First-principles data

Within PBEsol, tantalum monosulfide (TaS) (I4$_1$md, No. 109) is found to have a B$_0$ of 218 GPa.
KMnF$_2$Cl$_2$ (P4/mmm, No. 123) was studied in MACE-MPA-0 (machine-learned potential), where its elastic constant C$_{44}$ equals 17.18 GPa, its Poisson's ratio from the Hill-averaged bulk and shear moduli equals 0.233, its polycrystalline longitudinal sound velocity equals 5.308 km s⁻¹, its shear sound speed (polycrystalline) equals 3.134 km s⁻¹ and its Debye characteristic temperature from elastic data equals 369.4 K.
Within HSE06, In$_2$AlGaSe$_6$ (P1, No. 1) (+2.25% strain applied along the [001] axis) is found to have a calculated direct band gap of 1.981 eV.
Within LDA, PdAu5Ga2Bi2 (P3m1) is found to have an electronic density of states near the Fermi level (within about 0.2 eV) of 0.350 states/eV per atom.